rhombohedral Ni2InSnO6 (#146)
functional: r2SCAN+U
plasma frequency: 1.79 eV
rms Fermi velocity: 2.63 ×10⁵ m/s
resistivity times mean free path: 42.7 ×10⁻¹⁶ Ω m²
lowest plasma frequency: 1.68 eV
highest plasma frequency: 2.01 eV
resistivity times mean free path along best axis: 36.2 ×10⁻¹⁶ Ω m²

orthorhombic Sr3Au4Bi4 (#71)
functional: r2SCAN+rVV10
mean interband ε2 from 800 to 2500 nm: 22

orthorhombic Ag2HgGeSe2S2 (#42)
functional: r2SCAN+rVV10
volume: 24.4 Å³ per atom

Li3DySb2 (P-3m1)
functional: r²SCAN
permittivity at 633 nm (ε1): 13
permittivity at 633 nm (ε2): 16

triclinic C16H10BrNO4 (#2)
functional: r2SCAN+rVV10
volume: 10.4 Å³ per atom

tetragonal Ca4Pt (#141)
functional: r²SCAN
reflectance (450 nm): 57 %
reflectance (550 nm): 67 %
reflectance (633 nm): 74 %
reflectance (650 nm): 75 %

orthorhombic Cu3Sb2 (#72)
functional: r²SCAN
reflectance (450 nm): 55 %
reflectance (550 nm): 61 %
reflectance (633 nm): 70 %
reflectance (650 nm): 71 %

monoclinic Y2Ti4Si3N3 (#15)
functional: r²SCAN
energy of formation: -1.30 eV per atom